PET-OMAD-S (machine-learned potential) gives NbW7 (P4/mmm) a volume per atom of 16 Å³ per atom.
r2SCAN predicts that Ga5AlSb4As2 (Cm) has a density of 5.221 g/cm^3, a mean nearest-neighbour distance of 2.542 Å, a unit cell dimension a of 18.42 Å, a b-axis length of 4.240 Å, a c-axis length of 8.476 Å and a lattice angle β of the conventional cell of 103.3 degrees.
LDA gives SiH4 (I-43m) ((111) in-plane biaxial strain of -1.6%) a volume per atom of 10 Å³ per atom.
r2SCAN gives SrW2S6 (C2/m) (remark: doubtful: two programs disagree under PBEsol) a hole conductivity effective mass (directional harmonic mean) of 0.663 mₑ.
HSE06+D3(BJ) predicts that C14H12N2O4 (P-1) (at a pressure of 1.5 GPa) (remark: doubtful: the cell's symmetry or starting geometry may have kept it from a lower structure) has a computed electronic band gap of 3.8 eV.
optPBE-vdW predicts that Cu2In3Au2 (C2/m) (remark: doubtful: it includes the strain energy of another functional's geometry) has a ΔEf of 0.0 eV/atom.
HSE06 predicts that Sr3Ca3Pb10 (C2) has a volume per atom of 32 Å³ per atom.
r2SCAN+rVV10 predicts that SbInPAs (R3m) has a unit cell dimension a of 4.074 Å, a c-axis length of 25.32 Å, a density of 4.689 g/cm^3, a mean nearest-neighbour distance of 2.606 Å, a shortest In nearest-neighbour distance of 2.471 Å and a d_max from In to its first coordination shell of 2.822 Å.
EAM (force field) gives FeNiAl2 (P4/mmm) a lowest optical phonon frequency at Γ (imaginary shown as negative) of 160.8 cm^-1.
PBEsol gives CrBi4Te7 (C2/m) ((010) in-plane biaxial strain of +0.8%) a net magnetic moment μ of 0.3 μB per atom.
SG4 predicts that Sc3CoGa3Ge2 (P-62m) has a computed electronic band gap of 0.0 eV.
HSE12s gives In3S4 (C2/m) a density of states within about 0.2 eV of the Fermi energy of 0.138 states/eV per atom and a total energy with respect to the Fd-3m structure of 7.83 meV/atom.
LAK predicts that Co2Sn (P6_3/mmc) has a density of states within about 0.2 eV of the Fermi energy of 0.875 states/eV per atom, a spin polarization near EF of -75.68 % and a maximum site-projected spin moment of 1.926 μB.
PBEsol gives Lu2Bi4O9 (C2) (on the lattice of La2Bi4O9) (remark: doubtful) an average electron effective mass of 0.75 mₑ.
PBEsol gives Ba2CdO3 (Pnma) a ΔEf of -2.2 eV/atom.
PBEsol predicts that Rb3K2LiP2 (R-3m) (remark: doubtful) has a mean high-frequency relative permittivity of 6.265 and a long-wavelength index of refraction (isotropic average) of 2.503.